With DFT (LDA), we obtain for perovskite-type CaTiO3 in which tin replaces 4 of the titanium atoms in 8 formula units (one quasi-random cell, stress-free) (remark: not checked against measurements) an energy relative to 0.5 perovskite CaTiO3 + 0.5 perovskite CaSnO3 of 52.5 meV per formula unit.